Simulation summary

* Ag4 Ca1 Mg2 (#139): r2SCAN meta-GGA (remark: doubtful) mean density of states in a window of roughly ±0.2 eV centred on EF 0.339 states/eV per atom
* HfNiAl (P-62m), -3.6% uniaxial strain along [1-100]: DFT (PBEsol) (remark: doubtful) E_strained − E_unstrained 4.821 meV per atom
* MgTcF6 (R-3), at 10 GPa: r2SCAN meta-GGA mean atomic volume 10.5 Å³ per atom
* cesium manganese trichloride (#221), -3% biaxial strain in the (001) plane: PBEsol+SOC total magnetic moment per atom 0.00 μ_B/atom
* Ge1 Mo1 N4 Na2 (#82): r²SCAN-L electron effective mass m* 0.67 m₀
* C₂H₄P₄ (#9), at 3 GPa: HSE06+D3 longest center-to-vertex distance in the P coordination polyhedron 2.111 Å, relative change in volume ΔV/V0 -24.29 %
* Ca1 Ni2 Sb2 (#12): r2SCAN meta-GGA mass per unit volume 6.593 g cm⁻³, mean nearest-neighbour (NN) spacing 2.632 Å, unit-cell edge length a 5.991 Å, b-axis lattice constant 6.381 Å, lattice parameter c 5.943 Å, angle β between the conventional lattice vectors a and c 117.2 °
* C1 Si7 (#6): v2-sregTM mean density of states in a window of roughly ±0.2 eV centred on EF 0.066 states/eV per atom
* CuAu-ordered copper indium disulfide, -0.5% uniaxial strain along [110]: HSE06 hybrid DFT average lateral strain 0.178 %
* PtSn4 (P3121): DFT (PBEsol) K0 76 GPa
* HfGe2 (Cmcm): r2SCAN meta-GGA longest center-to-vertex distance in the Hf coordination polyhedron 3.125 Å
* Ga4 La2 Mn1 Ni3 (#115): r2SCAN meta-GGA elastic stiffness constant C13 87.52 GPa, elastic stiffness constant C33 116.1 GPa, elastic stiffness constant C44 42.21 GPa, max. atomic spin moment ms 3.806 μ_B, Poisson's ratio from the Hill-averaged bulk and shear moduli 0.374, longitudinal sound speed in the polycrystalline material 4.228 km s⁻¹